[HSE06 ΔSCF on r2SCAN+rVV10 geometries] a-HfO₂ (6.7 OH/nm²), Cl atom (bonded to Nb, and to Hf of the surface) of intact adsorbed NbCl5, coverage 0.84 per nm² (remark: not checked against measurements; one small patch, and a learned potential made the glass; a bond of the surface opens): core-level Cl 2p3/2 binding-energy shift (relative to Cl bonded to Nb in gaseous NbCl5, a mean over 5 such atoms) = -2.64 eV
[r2SCAN ΔSCF on r2SCAN+rVV10 geometries] bare MgO(100) surface, Cl atom (bonded to Mg of the surface) of the adsorbed product of the step TiCl4 → TiCl3* + Cl*, coverage 0.71 per nm² (remark: not checked against measurements; the product may have lower forms): core-level Cl 2p3/2 binding-energy shift (relative to Cl bonded to Ti in gaseous TiCl4) = -5.16 eV, initial-state part of the Cl 2p3/2 shift (relative to Cl bonded to Ti in gaseous TiCl4) = -4.74 eV, final-state (screening) part of the Cl 2p3/2 shift (relative to Cl bonded to Ti in gaseous TiCl4) = -0.42 eV
[PBEsol ΔSCF on r2SCAN+rVV10 geometries] Ge(100)-(2×1), with one H on each dimer atom, Cl atom (bonded to Hf; one of 4 alike) of intact adsorbed HfCl4, coverage 0.78 per nm² (remark: not checked against measurements): core-level Cl 2p3/2 binding-energy shift (relative to Cl bonded to Hf in gaseous HfCl4) = -1.89 eV
[r2SCAN ΔSCF on r2SCAN+rVV10 geometries] Mo(110), with half a layer of O in threefold hollows (2×1), Cl atom (bonded to Mo; one of 3 alike) of intact adsorbed MoOCl4, coverage 0.89 per nm² (remark: not checked against measurements; partly dissociated, with a bond stretched by over 18%; at best metastable, as a reacted form is lower): core-level Cl 2p3/2 binding-energy shift (relative to Cl bonded to Mo in gaseous MoOCl4, after adding the adsorbate-free surface's work function) = -3.18 eV, initial-state part of the Cl 2p3/2 shift (relative to Cl bonded to Mo in gaseous MoOCl4, after adding the adsorbate-free surface's work function) = -1.06 eV, final-state (screening) part of the Cl 2p3/2 shift (relative to Cl bonded to Mo in gaseous MoOCl4, after adding the adsorbate-free surface's work function) = -2.12 eV
[HSE06 ΔSCF on r2SCAN+rVV10 geometries] GaN(0001) with 0.75 ML OH and 0.25 ML H₂O together capping every top Ga atom, Cl atom (in Cl5Si2; bonded to Si; one of 5 alike) of the adsorbed product of the step O-H* + Si2Cl6 → O-Si(SiCl3)Cl2* + HCl (SiCl3 = trichlorosilyl), coverage 0.95 per nm² (remark: not checked against measurements; the slab has an unscreened polarization field; the surface is metastable, as it has a lower form; the product may have lower forms): core-level Cl 2p3/2 binding-energy shift (relative to Cl bonded to Si in gaseous Si2Cl6) = -1.73 eV
[PBEsol ΔSCF on r2SCAN+rVV10 geometries] bare Cu(111), Cl atom (bonded to W, and to Cu of the surface; one of 2 alike) of intact adsorbed WCl5, coverage 1.14 per nm² (remark: not checked against measurements; may be in another magnetic state): core-level Cl 2p3/2 binding-energy shift (relative to Cl bonded to H in gaseous HCl, after adding the adsorbate-free surface's work function) = -4.11 eV
[RPBE ΔSCF on r2SCAN+rVV10 geometries] bare θ-TaN(0001), ending in Ta, Cl atom (in ClMo; bonded to Mo, and to 3 Ta of the surface) of reacted MoO2Cl2 (split into ClMo (on Ta), 2 × O (on Ta) and Cl (on Ta)), coverage 1.12 per nm² (remark: not checked against measurements; the surface is metastable, as it has a lower form; other products may be lower): core-level Cl 2p3/2 binding-energy shift (relative to Cl bonded to Mo in gaseous MoO2Cl2, after adding the adsorbate-free surface's work function) = -0.90 eV
[PBEsol ΔSCF on r2SCAN+rVV10 geometries] clean Rh(111), Cl atom (in Cl4Ta; bonded to Ta) of the adsorbed product of the step TaCl5 → TaCl4* + Cl*, coverage 1.01 per nm² (remark: not checked against measurements; the product may have lower forms): core-level Cl 2p3/2 binding-energy shift (relative to Cl bonded to Ta in gaseous TaCl5, a mean over 5 such atoms, after adding the adsorbate-free surface's work function) = -2.30 eV
[r2SCAN ΔSCF on r2SCAN+rVV10 geometries] bare GaAs(110), Cl atom (in Cl3Si; bonded to Si; one of 6 alike) of the adsorbed product of the step Si2Cl6 → SiCl3* + SiCl3* (SiCl3 = trichlorosilyl), coverage 0.74 per nm² (remark: not checked against measurements; the product may have lower forms): core-level Cl 2p3/2 binding-energy shift (relative to Cl bonded to Si in gaseous Si2Cl6) = -2.15 eV, initial-state part of the Cl 2p3/2 shift (relative to Cl bonded to Si in gaseous Si2Cl6) = -0.20 eV, final-state (screening) part of the Cl 2p3/2 shift (relative to Cl bonded to Si in gaseous Si2Cl6) = -1.95 eV
[PBEsol ΔSCF on r2SCAN+rVV10 geometries] bare β-Si3N4(0001), Cl atom (in Cl2Si; bonded to Si) of the adsorbed product of the step SiCl3* → SiCl2* + Cl* (earlier: Si2Cl6 dissociates at its bond to SiCl3; SiCl3 = trichlorosilyl), coverage 0.67 per nm² (remark: not checked against measurements; the surface is metastable, as it has a lower form; the product may have lower forms): core-level Cl 2p3/2 binding-energy shift (relative to Cl bonded to Si in gaseous Si2Cl6) = -1.08 eV
[HSE06 ΔSCF on r2SCAN+rVV10 geometries] amorphous Al2O3 with 7.2 F per nm², Cl atom (in Cl2HSi; bonded to Si; one of 2 alike) of reacted SiHCl3 (split into Cl2HSi (on O) and Cl (on Al)), coverage 0.90 per nm² (remark: not checked against measurements; one small patch, and a learned potential made the glass; the surface is metastable, as it has a lower form; other products may be lower): core-level Cl 2p3/2 binding-energy shift (relative to Cl bonded to Si in gaseous SiHCl3) = -0.46 eV
[PBEsol ΔSCF on r2SCAN+rVV10 geometries] beta-Ga₂O₃ (010) (clean surface), Cl atom (bonded to Si, and to Ga of the surface) of intact adsorbed SiMe3Cl, coverage 0.73 per nm² (remark: not checked against measurements; the surface is metastable, as it has a lower form; at best metastable, as a reacted form is lower): core-level Cl 2p3/2 binding-energy shift (relative to Cl bonded to Si in gaseous SiMe3Cl) = 0.91 eV